DFT results

Compound & Space group & Functional & ΔEf [eV per atom] \\
\hline
AgErSe2 & P2_12_12_1 & r2SCAN+rVV10 & -1.4 \\
NSiTi3 & Cmcm & r2SCAN+rVV10 & -1.3 \\
MgZnGe & P4/nmm & r2SCAN+rVV10 & -0.1 \\
magnesium orthotellurate (Mg3TeO6) & R3 & r2SCAN+rVV10 & -2.4 \\
MnMo8O32Zr7 & P1 & r2SCAN+U & -2.8 \\
SrSb2S4 & P21/c & r2SCAN+rVV10 & -1.0 \\
AsCV3 & Cmcm & r2SCAN+rVV10 & -0.6 \\
zirconium monobromide (ZrBr) & R-3m & r2SCAN+rVV10 & -1.2 \\
AuMn16Rh15Si16 & Cm & DFT-r2SCAN & -0.7 \\
Ag8Sn3 & P2_1/m & DFT-r2SCAN & 0.0 \\
K11In6Bi9 & P-1 & r2SCAN+rVV10 & -0.5 \\
LaY3Sb4 & Cmmm & r2SCAN+rVV10 & -1.4 \\
BaLa2O2 & I4/mmm & DFT-r2SCAN & -2.4 \\
Cu4LiTh & F-43m & DFT-r2SCAN & -0.1 \\
Ge7Si & P-43m & r2SCAN+rVV10 & 0.0 \\
BiLu15O64V16 & I-4m2 & DFT-r2SCAN & -3.2 \\
NiO4V & C2/m & DFT-r2SCAN & -1.9 \\
MgOSc2 & R-3m & DFT-PBEsol & -1.6 \\
Ti6O & P-31m & r2SCAN+rVV10 & -0.9 \\
MgGeTeO6 & P-31c & DFT-HSE06 & -1.7 \\
As2Cs2Pt & Cmcm & DFT-r2SCAN & -0.7 \\
Co5HgO42Si12Sr12 & P1 & r2SCANh & -2.9 \\
Ra3Er2O5I2 & I4/mmm & DFT-r2SCAN & -3.1 \\
Ba3NaO6Sb & R-3c & DFT-HSE06 & -2.3 \\
HfTeS & P3m1 & r2SCAN+rVV10 & -1.4 \\
AsInTe & Pnma & vdW-DF3-opt2 & -0.1 \\
CV3 & P6_322 & DFT-r2SCAN & -0.3 \\
K4O4Th & C2/m & r2SCAN+rVV10 & -2.3 \\
GeLu4Se3 & I4/mmm & DFT-r2SCAN & -1.7 \\
Fe13Sb3 & Pm-3m & DFT-r2SCAN & 0.1 \\
perovskite cerium scandate & - & DFT-r2SCAN & -3.8 \\
Be2Mn & P6_3/mmc & DFT-r2SCAN & -0.2 \\